- orthorhombic HfGeSi2O8 (Pmmm), +2.4% uniaxial strain parallel to [100]: DFT (PBE) volume per atom 9.8 Å³/atom
- Pt3IrSi4 (Pm), -1.5% biaxial strain in the (001) plane: MACE-MPA-0 (machine-learned potential) volume per atom 14.8 Å³/atom
- tetragonal IrTiSi2 (P4/mmm): DFT (PBE) volume per atom 13.9 Å³/atom
- tetragonal Bi2PbCd (P-4m2): DFT (PBE) volume per atom 31.4 Å³/atom